Computed values

Crystal & Space group & Case & lab value & Functional & Result \\
\hline
K₂Mg₂PSb & P3m1, no. 156 & - & - & PBE & elastic stiffness c44 2.24 GPa; Poisson's ratio (Hill) 0.329 \\
CoIrRuTa & Pmmm, no. 47 & - & - & PBEsol & formation energy -0.38 eV per atom \\
AgCoNbO₄ & P4₃22, no. 95 & - & - & PBE+U & max. atomic spin moment m_s 2.700 μB \\
BiBr₆Cs₂Li & Fm3̄m, no. 225 & uniaxial [111] strain of -1% & - & PBEsol & mean clamped-ion dielectric constant 4.014; long-wavelength refractive index n_∞ averaged over polarisation directions 2.003; signed birefringence (n_ε − n_ω) 0.002 \\
AlGa₃P₃Sb & P3m1, no. 156 & - & - & MACE-MPA-0 (machine-learned potential) & G_H 34.33 GPa; aggregate Young's modulus Y (VRH) 88.25 GPa; elastic stiffness c11 106.5 GPa; elastic stiffness c12 45.35 GPa; elastic stiffness c13 41.27 GPa; elastic stiffness c33 153.4 GPa \\
Cd₄HgTe₆Zn & Pm, no. 6 & uniaxial [010] strain of +1.5% & - & PET-OMat-S (machine-learned potential) & elastic strain energy 0.951 meV per atom; σ_uniaxial (tensile > 0) 0.572 GPa \\
ordered Cd₀.₅Zn₀.₅Te & R3m, no. 160 & -2% biaxial strain parallel to (0001) & - & PBE & a-axis length 4.426 Å; lattice parameter c 22.57 Å; ρ_calc 5.632 g/cm3; avg. NN distance r_NN 2.709 Å; min. Zn–1NN distance 2.669 Å; longest Zn bond length in the first coordination shell 2.697 Å \\
MgGeSn2N4 & C2 & +3% shear strain between [001] and [010] & - & PBE & avg. NN distance r_NN 2.043 Å; min. Ge–1NN distance 1.904 Å; longest Ge bond length in the first coordination shell 2.216 Å \\
rhombohedral BaO₃Ti & - & at 3 gigapascals & BaO3Ti (P4mm): band gap = 3.3 eV (n-type) & PBE & theoretical band-gap energy 2.40 eV \\
CdNb₂S₇Zn & C2, no. 5 & -1.5% biaxial strain parallel to (001) & - & PBEsol & cell volume per atom 22.8 A^3/atom \\
Cr₂F₉K₃ & P6₃/mmc, no. 194 & - & - & PBE+U & cell volume per atom 16.0 A^3/atom \\
Hg3Zn5S8 & Pm & +2% uniaxial strain along [010] & - & LDA & longest Hg bond length in the first coordination shell 2.516 Å; average transverse strain -0.662 % \\